First-principles data

We ran hybrid DFT (HSE06) on an added C atom (bonded to 1 O at 1.12 Å; 3.5 Å into the amorphous SiO2 from the interface) at interstitial C (charge +1; spin moment 1 μB; 3.5 Å into the amorphous SiO2 from the interface) in a stack of SiO2 on 4H-SiC(1-100) (remark: one small model of the interface; atoms move off their sites) and found that its C IAO charge (ground state) is 0.23 e.